First-principles data

According to OFR2, BaMgGa3 (space group #119) (remark: doubtful: it includes the strain energy of another functional's geometry) has a formation energy per atom of -0.4 eV/atom.